Simulation summary

crystal; space group; case; theory; remark; result; lab value
HgCd4S5; Cm; Cl substituting for S (site 3 of 5), 1/15 substitution; HSE06; doubtful; "net spin moment of the cell 0.000 μB; largest spin moment on one atom 0.000 μB"; -
MoWS3Se; Pm; sheet, 3-layer stack; PBE+D3(BJ); -; computed smallest direct gap 0.758 eV; -
AlInN2(110) surface; I-42d; 10.0 Å slab; LDA; -; ionization energy 5.65 eV; -
9R-ZnS(11-20) surface; -; 7.6 Å slab; HSE06; -; computed smallest direct gap 3.919 eV; bulk ZnS (zincblende, F-43m): band gap = 3.7 eV (300 K)
MoWSi4(100) surface; C2/m; 15.7 Å slab; GGA-PBEsol; doubtful: it includes the strain energy of another functional's geometry; surface energy 2.70 J/m²; -
Sn2Si4CGe5; P1; Bi substituting for Sn (site 1 of 2), 1/4 substitution; WC; doubtful: it includes the strain energy of another functional's geometry; substitution energy 0.95 eV; -
Mg2GeO4; I-42d; -; LDA; doubtful: it includes the strain energy of another functional's geometry; formation energy -2.58 eV per atom; -
VTi2N3(001) surface; I4/mmm; 12.5 Å slab; vdW-DF; -; work function 3.12 eV; -